formula; space group; method; result
LaSm2Th4N7; P6_3/mmc; r2SCAN meta-GGA; "width of the clear window above the lowest plasmon 0.00 eV; width of the hyperbolic range of photon energy 0.00 eV; chroma C* 39; lightness L* 46; redness a* 39; yellowness b* -1"
Sr6MgNiAg4; Amm2; r2SCAN meta-GGA; "width of the clear window above the lowest plasmon 0.00 eV; width of the hyperbolic range of photon energy 0.00 eV; chroma C* 3; lightness L* 82; redness a* 3; yellowness b* 0.0"
Mg5Hf7Zr2N14; C2/m; r2SCAN meta-GGA; "width of the clear window above the lowest plasmon 0.00 eV; width of the hyperbolic range of photon energy 0.00 eV; chroma C* 28; lightness L* 34; redness a* 20; yellowness b* -19"
Bi2GaO6; P4_2/mnm; r2SCAN meta-GGA; "width of the clear window above the lowest plasmon 1.28 eV; width of the hyperbolic range of photon energy 0.00 eV; chroma C* 12; lightness L* 47; redness a* -5; yellowness b* -11"
Cu2In6O5Br5; Immm; r2SCAN meta-GGA; "width of the clear window above the lowest plasmon 0.12 eV; width of the hyperbolic range of photon energy 0.99 eV; chroma C* 9; lightness L* 44; redness a* -8; yellowness b* 3"
K3Ba2N; P-3m1; r2SCAN meta-GGA; "width of the clear window above the lowest plasmon 0.00 eV; width of the hyperbolic range of photon energy 0.02 eV; chroma C* 20; lightness L* 47; redness a* 19; yellowness b* -6"
Y2Hg9Ge4F24; P-3; r2SCAN+D4; "width of the clear window above the lowest plasmon 0.00 eV; transmittance of daylight through a film 10 nm thick 69 %; width of the hyperbolic range of photon energy 0.52 eV; chroma C* 11; lightness L* 53; redness a* 8"
Y2HfN3; Immm; r2SCAN meta-GGA; "width of the clear window above the lowest plasmon 0.76 eV; width of the hyperbolic range of photon energy 0.00 eV; chroma C* 63; lightness L* 42; redness a* 63; yellowness b* -3"
Tm5Mg2S8; I4/mmm; r2SCAN meta-GGA; "width of the clear window above the lowest plasmon 1.66 eV; width of the hyperbolic range of photon energy 0.02 eV; chroma C* 36; lightness L* 36; redness a* 36; yellowness b* 3"
CaScO2; Fd-3m; r2SCAN meta-GGA; "width of the clear window above the lowest plasmon 3.08 eV; width of the hyperbolic range of photon energy 0.00 eV; chroma C* 52; lightness L* 90; redness a* -9; yellowness b* 51"
Na3Mo4O12; Im-3; r2SCAN meta-GGA; "width of the clear window above the lowest plasmon 1.13 eV; width of the hyperbolic range of photon energy 0.00 eV; chroma C* 61; lightness L* 33; redness a* 59; yellowness b* -14"
Al5SiAs4; I-4; r2SCAN meta-GGA; "width of the clear window above the lowest plasmon 0.00 eV; width of the hyperbolic range of photon energy 0.00 eV; chroma C* 10; lightness L* 54; redness a* -1; yellowness b* -10"
Ba3C6NF2; R3m; r2SCAN meta-GGA; "width of the clear window above the lowest plasmon 0.66 eV; width of the hyperbolic range of photon energy 1.17 eV; chroma C* 17; lightness L* 34; redness a* 10; yellowness b* -13"
ZnSc3N2; P63/mmc; r2SCAN meta-GGA; "width of the clear window above the lowest plasmon 0.00 eV; width of the hyperbolic range of photon energy 0.00 eV; chroma C* 15; lightness L* 63; redness a* 15; yellowness b* 2"
BaCuPH; P4/nmm; r2SCAN+rVV10; "width of the clear window above the lowest plasmon 0.42 eV; width of the hyperbolic range of photon energy 1.11 eV; chroma C* 4; lightness L* 58; redness a* -3; yellowness b* 3"
DyAl2C2; P-3m1; r2SCAN meta-GGA; "width of the clear window above the lowest plasmon 0.01 eV; width of the hyperbolic range of photon energy 1.48 eV; chroma C* 12; lightness L* 57; redness a* 10; yellowness b* 6"
RaN4; Pnma; r2SCAN meta-GGA; "width of the clear window above the lowest plasmon 7.23 eV; width of the hyperbolic range of photon energy 0.24 eV; chroma C* 21; lightness L* 79; redness a* 1; yellowness b* 21"
In4Ge4O13F; F-43m; r2SCAN meta-GGA; "width of the clear window above the lowest plasmon 3.98 eV; width of the hyperbolic range of photon energy 0.00 eV; chroma C* 11; lightness L* 33; redness a* -4; yellowness b* -10"
Ba4Bi3F4; I4/mmm; r2SCAN+rVV10; "width of the clear window above the lowest plasmon 0.00 eV; width of the hyperbolic range of photon energy 2.10 eV; chroma C* 41; lightness L* 77; redness a* 4; yellowness b* 40"
Ca4YN3; R-3m; r2SCAN meta-GGA; "width of the clear window above the lowest plasmon 0.69 eV; width of the hyperbolic range of photon energy 0.91 eV; chroma C* 5; lightness L* 54; redness a* -4; yellowness b* -3"
Cu4ZnS5; P3m1; r2SCAN meta-GGA; "width of the clear window above the lowest plasmon 0.34 eV; width of the hyperbolic range of photon energy 0.11 eV; chroma C* 11; lightness L* 47; redness a* -7; yellowness b* -9"
LiY3O3N; Pm-3m; r2SCAN meta-GGA; "width of the clear window above the lowest plasmon 0.10 eV; width of the hyperbolic range of photon energy 0.00 eV; chroma C* 44; lightness L* 44; redness a* -15; yellowness b* 42"
Mg14Ti7O12N9; P-3m1; r2SCAN meta-GGA; "width of the clear window above the lowest plasmon 0.25 eV; width of the hyperbolic range of photon energy 0.20 eV; chroma C* 17; redness a* -5; yellowness b* -16; share of sunlight that a flat surface absorbs 58 %"
Pd2PtAl6; Immm; r2SCAN meta-GGA; "width of the clear window above the lowest plasmon 0.00 eV; width of the hyperbolic range of photon energy 0.00 eV; chroma C* 24; lightness L* 94; redness a* -7; yellowness b* 23"